Computed values

InGa5Se2S4 in Cm, Te substituting for Se (site 2 of 2), 1 in 6; r2SCAN+D3(BJ); lattice parameter along the a axis: 16.14 angstrom; b: 3.706 angstrom; lattice parameter c: 11.63 angstrom; ⟨d_NN⟩ (dopant site, 3-fold coordination): 2.607 angstrom; relative change in volume per atom: 1.697 %
VSe2, neutral V-on-Se antisite in a sheet, 36-atom cell; PBEsol; theoretical E_LUMO − E_HOMO: 0.000 eV
Cd4ZnS3Se2 in Cm, neutral Se vacancy (next to 4 Cd), 30-atom cell, from the pure elements; HSE06 (remark: doubtful: it includes the strain energy of another functional's geometry); E_form: 2.8 eV
Ra2TeH2 (101) surface in I4/mmm, 12.7 Å film; HSE06; geometric slab thickness excluding atomic radii: 11.21 angstrom; min. internuclear distance: 2.578 angstrom